Crystal  System  Method  Remark  Result
clean (111) surface of aluminum  band of the bend of CH bonded to two C and Ru (mixed with the C-C stretch of CH bonded to two C and Ru; the highest in wavenumber of 6 such; 2 modes per cell) at the reacting site after the step RuCp2 → Ru(C5H5)* + C5H5*, in-plane cell area of 1.1 nm²  DFT (PBEsol)  such values missed their lab check in r2SCAN+rVV10; the product may have lower forms  harmonic band position averaged over modes with intensities as weights 1393 cm^-1
bare Au(111)  etch step CH3Cl(g) → CH3 (on 1 Au) + Cl (on 3 Au) (CH3Cl breaking its C-Cl bond), 1.16 nm² cell  r2SCAN+rVV10  -  ZPE correction to the activation energy from the adsorbed state -0.07 eV; ZPE correction to the transition-state energy (vs. separated reactants) -0.05 eV; ZPVE correction to the adsorption energy before reaction 0.02 eV; ΔZPE of reaction (separated reactants → product) -0.04 eV